{"formula": "tantalum niobium oxide (TaNbO5)", "sg": "P2_1/m", "xc": "DFT (LDA)", "theoretical min. direct gap [eV]": 2.754}
{"formula": "HfZr3O8", "sg": "Immm", "xc": "B3LYP", "theoretical min. direct gap [eV]": 5.553}
{"formula": "Pb3SeTe2", "sg": "I4/mmm", "xc": "AM05", "theoretical min. direct gap [eV]": 0.411}
{"formula": "barium hafnium oxide (Ba2HfO4)", "sg": "I4/mmm", "case": "(0 0 1) surface plane, 6.8 Å thick", "xc": "HSE06@PBE", "theoretical min. direct gap [eV]": 3.929}